HSE06 run on Np2BiRb3Te6 (#12) finished: computed E_g^dir = 2.36 eV
HSE06 run on Mg3In2S6 (R3) finished: computed E_g^dir = 2.69 eV, computed band gap with SOC = 2.69 eV
r2SCAN+U+rVV10 run on NaAgCuBr5 (C2/c) finished: computed E_g^dir = 0.10 eV
HSE06 run on RuCs2Cl5F (#107) finished: computed E_g^dir = 2.06 eV